Computed values

TiSe2O6 in R3, Bi substituting for Ti, 1 of 4 replaced by MACE-MPA-0+D3(BJ) (machine-learned potential) -> substitution energy 4.54 eV
orthorhombic silicon disulfide, Li substituting for Si, 1 of 12 replaced by SevenNet-0+D3(BJ) (machine-learned potential) -> substitution energy 1.26 eV
Ca2Cu3InGa4 in P-4m2, Pb substituting for In, 1 of 4 replaced by optPBE-vdW (remark: doubtful: it includes the strain energy of another functional's geometry) -> substitution energy 0.47 eV
Ca2RhPdSn4 in Amm2, Ag substituting for Rh, 1 of 4 replaced by PBEsol -> substitution energy 1.11 eV
Rb3NaW2O8 in P-3m1, vanadium substituting for W, 1 of 6 replaced by r2SCAN+rVV10 -> substitution energy 1.77 eV
TaNi6Zn in P-6m2, Al substituting for Zn, 1 of 6 replaced by r²SCAN -> substitution energy -1.33 eV
Sc5CoZn4 in P4/mmm, Al substituting for Zn (8-fold site), 1 of 16 replaced by PET-OMat-S (machine-learned potential) -> substitution energy -0.14 eV
Hf5S3Se5Te2 in P3m1, P substituting for Se (site 2 of 5), 1 of 15 replaced by HSE06+D3(BJ) -> substitution energy 1.59 eV
Mg8SiGe3 in Pm-3m, Bi substituting for Ge, 1 in 6 by LDA (remark: doubtful: it includes the strain energy of another functional's geometry) -> substitution energy 0.71 eV
Ag2HPS4 in P1, Ge substituting for P, 1 of 4 replaced by AM05 (remark: doubtful: it includes the strain energy of another functional's geometry) -> substitution energy 0.45 eV
SrRuIr2Ga4 in R-3m, Ca substituting for Sr, 1 of 4 replaced by HSE06 -> substitution energy -0.04 eV
BaTiO3 (BTO) in C2221, Na substituting for Ba (site 2 of 2), 1 of 6 replaced by HSE06 (remark: doubtful: it includes the strain energy of another functional's geometry) -> substitution energy 4.81 eV